Crystal & System & Theory & Remark & Result \\
\hline
gaseous RhCp(CO)(PH3) & name: carbonyl(cyclopentadienyl)(phosphine)rhodium & G0W0@ωB97X-D3(BJ)//ωB97X-D3(BJ) & not checked against measurements & binding energy of occupied level 7, counted from the highest, with levels of like energy grouped 12.0 eV; binding energy of occupied level 8, counted from the highest, with levels of like energy grouped 13.2 eV; binding energy of occupied level 9, counted from the highest, with levels of like energy grouped 13.9 eV; binding energy of occupied level 10, counted from the highest, with levels of like energy grouped 14.0 eV; binding energy of occupied level 11, counted from the highest, with levels of like energy grouped 14.1 eV; binding energy of occupied level 12, counted from the highest, with levels of like energy grouped 14.9 eV \\
gaseous Ru(EtCp)Me(CO) & name: carbonyl(ethylcyclopentadienyl)(methyl)ruthenium & G0W0@ωB97X-D3(BJ)//ωB97X-D3(BJ) & not checked against measurements & binding energy of occupied level 7, counted from the highest, with levels of like energy grouped 12.5 eV; binding energy of occupied level 8, counted from the highest, with levels of like energy grouped 12.7 eV; binding energy of occupied level 9, counted from the highest, with levels of like energy grouped 13.1 eV; binding energy of occupied level 10, counted from the highest, with levels of like energy grouped 13.5 eV; binding energy of occupied level 11, counted from the highest, with levels of like energy grouped 14.0 eV; binding energy of occupied level 12, counted from the highest, with levels of like energy grouped 14.8 eV \\
gaseous Mo(allyl)(CO) & name: (allyl)(carbonyl)molybdenum & G0W0@ωB97X-D3(BJ)//ωB97X-D3(BJ) & not checked against measurements; a ground state's spin is unsure & binding energy of occupied level 7, counted from the highest, with levels of like energy grouped 12.9 eV; binding energy of occupied level 8, counted from the highest, with levels of like energy grouped 13.5 eV; binding energy of occupied level 9, counted from the highest, with levels of like energy grouped 13.6 eV; binding energy of occupied level 10, counted from the highest, with levels of like energy grouped 13.6 eV; binding energy of occupied level 11, counted from the highest, with levels of like energy grouped 14.4 eV; binding energy of occupied level 12, counted from the highest, with levels of like energy grouped 16.1 eV \\
gaseous GeCl3(NHtBu) & name: (tert-butylamino)trichlorogermane & G0W0@ωB97X-D3(BJ)//ωB97X-D3(BJ) & - & binding energy of occupied level 7, counted from the highest, with levels of like energy grouped 13.5 eV; binding energy of occupied level 8, counted from the highest, with levels of like energy grouped 13.8 eV; binding energy of occupied level 9, counted from the highest, with levels of like energy grouped 14.1 eV; binding energy of occupied level 10, counted from the highest, with levels of like energy grouped 14.3 eV; binding energy of occupied level 11, counted from the highest, with levels of like energy grouped 14.9 eV; binding energy of occupied level 12, counted from the highest, with levels of like energy grouped 15.8 eV \\
gaseous RuBr2(CO)3 & name: dibromotricarbonylruthenium & G0W0@ωB97X-D3(BJ)//ωB97X-D3(BJ) & not checked against measurements & binding energy of occupied level 7, counted from the highest, with levels of like energy grouped 12.1 eV; binding energy of occupied level 8, counted from the highest, with levels of like energy grouped 17.1 eV; binding energy of occupied level 9, counted from the highest, with levels of like energy grouped 17.6 eV; binding energy of occupied level 10, counted from the highest, with levels of like energy grouped 20.3 eV; binding energy of occupied level 11, counted from the highest, with levels of like energy grouped 23.0 eV; binding energy of occupied level 12, counted from the highest, with levels of like energy grouped 36.2 eV \\
gaseous Co(CO)2(NO)(NCMe) & name: (acetonitrile)dicarbonyl(nitrosyl)cobalt & G0W0@ωB97X-D3(BJ)//ωB97X-D3(BJ) & not checked against measurements; spin-contaminated & binding energy of occupied level 7, counted from the highest, with levels of like energy grouped 13.6 eV; binding energy of occupied level 8, counted from the highest, with levels of like energy grouped 13.9 eV; binding energy of occupied level 9, counted from the highest, with levels of like energy grouped 14.3 eV; binding energy of occupied level 10, counted from the highest, with levels of like energy grouped 14.4 eV; binding energy of occupied level 11, counted from the highest, with levels of like energy grouped 14.8 eV; binding energy of occupied level 12, counted from the highest, with levels of like energy grouped 14.9 eV \\
gaseous SbCl2 & name: antimony dichloride & G0W0@ωB97X-D3(BJ)//ωB97X-D3(BJ) & not checked against measurements & binding energy of occupied level 7, counted from the highest, with levels of like energy grouped 12.9 eV; binding energy of occupied level 8, counted from the highest, with levels of like energy grouped 13.7 eV; binding energy of occupied level 9, counted from the highest, with levels of like energy grouped 17.5 eV; binding energy of occupied level 10, counted from the highest, with levels of like energy grouped 18.0 eV; binding energy of occupied level 11, counted from the highest, with levels of like energy grouped 24.8 eV; binding energy of occupied level 12, counted from the highest, with levels of like energy grouped 25.5 eV \\
gaseous NF2 & name: nitrogen difluoride & G0W0@ωB97X-D3(BJ)//ωB97X-D3(BJ) & not checked against measurements & binding energy of occupied level 7, counted from the highest, with levels of like energy grouped 19.4 eV; binding energy of occupied level 8, counted from the highest, with levels of like energy grouped 19.9 eV; binding energy of occupied level 9, counted from the highest, with levels of like energy grouped 20.9 eV; binding energy of occupied level 10, counted from the highest, with levels of like energy grouped 25.7 eV; binding energy of occupied level 11, counted from the highest, with levels of like energy grouped 27.0 eV; binding energy of occupied level 12, counted from the highest, with levels of like energy grouped 39.4 eV \\
gaseous AsH2(NHMe) & name: (methylamino)arsine & G0W0@ωB97X-D3(BJ)//ωB97X-D3(BJ) & - & binding energy of occupied level 7, counted from the highest, with levels of like energy grouped 16.1 eV; binding energy of occupied level 8, counted from the highest, with levels of like energy grouped 20.0 eV \\
gaseous OsF3 & name: osmium trifluoride & G0W0@ωB97X-D3(BJ)//ωB97X-D3(BJ) & not checked against measurements & binding energy of occupied level 7, counted from the highest, with levels of like energy grouped 15.3 eV; binding energy of occupied level 8, counted from the highest, with levels of like energy grouped 15.4 eV; binding energy of occupied level 9, counted from the highest, with levels of like energy grouped 15.8 eV; binding energy of occupied level 10, counted from the highest, with levels of like energy grouped 16.0 eV; binding energy of occupied level 11, counted from the highest, with levels of like energy grouped 16.2 eV; binding energy of occupied level 12, counted from the highest, with levels of like energy grouped 16.4 eV \\
gaseous HfCl3(NSi2H6) & name: trichloro(disilylamido)hafnium & G0W0@ωB97X-D3(BJ)//ωB97X-D3(BJ) & not checked against measurements & binding energy of occupied level 7, counted from the highest, with levels of like energy grouped 13.0 eV; binding energy of occupied level 8, counted from the highest, with levels of like energy grouped 13.2 eV; binding energy of occupied level 9, counted from the highest, with levels of like energy grouped 13.5 eV; binding energy of occupied level 10, counted from the highest, with levels of like energy grouped 14.0 eV; binding energy of occupied level 11, counted from the highest, with levels of like energy grouped 14.2 eV; binding energy of occupied level 12, counted from the highest, with levels of like energy grouped 14.8 eV \\
gaseous BMeF & name: fluoro(methyl)boron & G0W0@ωB97X-D3(BJ)//ωB97X-D3(BJ) & not checked against measurements & binding energy of occupied level 7, counted from the highest, with levels of like energy grouped 17.1 eV; binding energy of occupied level 8, counted from the highest, with levels of like energy grouped 19.4 eV; binding energy of occupied level 9, counted from the highest, with levels of like energy grouped 23.5 eV; binding energy of occupied level 10, counted from the highest, with levels of like energy grouped 38.2 eV \\
gaseous Pd(NH2)(acac) & name: (acetylacetonato)(amido)palladium & G0W0@ωB97X-D3(BJ)//ωB97X-D3(BJ) & not checked against measurements & binding energy of occupied level 7, counted from the highest, with levels of like energy grouped 11.5 eV; binding energy of occupied level 8, counted from the highest, with levels of like energy grouped 12.8 eV; binding energy of occupied level 9, counted from the highest, with levels of like energy grouped 13.4 eV; binding energy of occupied level 10, counted from the highest, with levels of like energy grouped 14.0 eV; binding energy of occupied level 11, counted from the highest, with levels of like energy grouped 14.4 eV; binding energy of occupied level 12, counted from the highest, with levels of like energy grouped 14.7 eV \\
gaseous BMe2F & name: fluorodimethylborane & G0W0@ωB97X-D3(BJ)//ωB97X-D3(BJ) & - & binding energy of occupied level 7, counted from the highest, with levels of like energy grouped 18.5 eV \\
gaseous Ir(cod) & name: (1,5-cyclooctadiene)iridium & G0W0@ωB97X-D3(BJ)//ωB97X-D3(BJ) & not checked against measurements & binding energy of occupied level 7, counted from the highest, with levels of like energy grouped 8.4 eV; binding energy of occupied level 8, counted from the highest, with levels of like energy grouped 8.8 eV; binding energy of occupied level 9, counted from the highest, with levels of like energy grouped 9.6 eV; binding energy of occupied level 10, counted from the highest, with levels of like energy grouped 9.9 eV; binding energy of occupied level 11, counted from the highest, with levels of like energy grouped 10.1 eV; binding energy of occupied level 12, counted from the highest, with levels of like energy grouped 11.3 eV \\
gaseous P(NH2)3 & name: triaminophosphine & G0W0@ωB97X-D3(BJ)//ωB97X-D3(BJ) & - & binding energy of occupied level 7, counted from the highest, with levels of like energy grouped 16.6 eV; binding energy of occupied level 8, counted from the highest, with levels of like energy grouped 17.2 eV; binding energy of occupied level 9, counted from the highest, with levels of like energy grouped 19.4 eV \\
gaseous GeOBr2 & name: dibromooxogermanium & G0W0@ωB97X-D3(BJ)//ωB97X-D3(BJ) & - & binding energy of occupied level 7, counted from the highest, with levels of like energy grouped 13.2 eV; binding energy of occupied level 8, counted from the highest, with levels of like energy grouped 14.0 eV; binding energy of occupied level 9, counted from the highest, with levels of like energy grouped 17.4 eV \\
gaseous TiCl2Br & name: bromodichlorotitanium & G0W0@ωB97X-D3(BJ)//ωB97X-D3(BJ) & not checked against measurements & binding energy of occupied level 7, counted from the highest, with levels of like energy grouped 12.8 eV; binding energy of occupied level 8, counted from the highest, with levels of like energy grouped 12.9 eV; binding energy of occupied level 9, counted from the highest, with levels of like energy grouped 13.3 eV; binding energy of occupied level 10, counted from the highest, with levels of like energy grouped 13.7 eV; binding energy of occupied level 11, counted from the highest, with levels of like energy grouped 13.8 eV; binding energy of occupied level 12, counted from the highest, with levels of like energy grouped 24.1 eV \\
gaseous IrCp(CO)(OH2) & name: aqua(carbonyl)(cyclopentadienyl)iridium & G0W0@ωB97X-D3(BJ)//ωB97X-D3(BJ) & not checked against measurements & binding energy of occupied level 7, counted from the highest, with levels of like energy grouped 13.1 eV; binding energy of occupied level 8, counted from the highest, with levels of like energy grouped 13.7 eV; binding energy of occupied level 9, counted from the highest, with levels of like energy grouped 14.0 eV; binding energy of occupied level 10, counted from the highest, with levels of like energy grouped 14.1 eV; binding energy of occupied level 11, counted from the highest, with levels of like energy grouped 14.7 eV; binding energy of occupied level 12, counted from the highest, with levels of like energy grouped 15.2 eV \\
gaseous Ni(MeCp) & name: (methylcyclopentadienyl)nickel & G0W0@ωB97X-D3(BJ)//ωB97X-D3(BJ) & not checked against measurements & binding energy of occupied level 7, counted from the highest, with levels of like energy grouped 8.4 eV; binding energy of occupied level 8, counted from the highest, with levels of like energy grouped 8.6 eV; binding energy of occupied level 9, counted from the highest, with levels of like energy grouped 8.8 eV; binding energy of occupied level 10, counted from the highest, with levels of like energy grouped 9.1 eV; binding energy of occupied level 11, counted from the highest, with levels of like energy grouped 9.3 eV; binding energy of occupied level 12, counted from the highest, with levels of like energy grouped 9.5 eV \\
gaseous MnBr(CO)4 & name: bromotetracarbonylmanganese & G0W0@ωB97X-D3(BJ)//ωB97X-D3(BJ) & not checked against measurements & binding energy of occupied level 7, counted from the highest, with levels of like energy grouped 15.1 eV; binding energy of occupied level 8, counted from the highest, with levels of like energy grouped 15.2 eV; binding energy of occupied level 9, counted from the highest, with levels of like energy grouped 15.4 eV; binding energy of occupied level 10, counted from the highest, with levels of like energy grouped 16.4 eV; binding energy of occupied level 11, counted from the highest, with levels of like energy grouped 16.8 eV; binding energy of occupied level 12, counted from the highest, with levels of like energy grouped 17.4 eV \\
gaseous TaFCl4 & name: tetrachlorofluorotantalum & G0W0@ωB97X-D3(BJ)//ωB97X-D3(BJ) & not checked against measurements & binding energy of occupied level 7, counted from the highest, with levels of like energy grouped 14.4 eV; binding energy of occupied level 8, counted from the highest, with levels of like energy grouped 15.0 eV; binding energy of occupied level 9, counted from the highest, with levels of like energy grouped 15.9 eV; binding energy of occupied level 10, counted from the highest, with levels of like energy grouped 16.7 eV; binding energy of occupied level 11, counted from the highest, with levels of like energy grouped 25.2 eV; binding energy of occupied level 12, counted from the highest, with levels of like energy grouped 25.9 eV \\